Calculated properties

We ran r²SCAN-D4//ωB97X-D3(BJ) on the gas-phase ion-pair formation e⁻ + GeMe2F → GeMe2⁺ + F⁻ + e⁻ (remark: not checked against measurements) and found that its minimum energy thermochemically required for the reaction at 0 K is 8.99 eV.